Simulation summary

At the OFR2 level, NbO5Se (space group P1) shows a calculated maximum gap around the Fermi energy of 2.893 eV and a calculated occupied-unoccupied gap of 2.893 eV.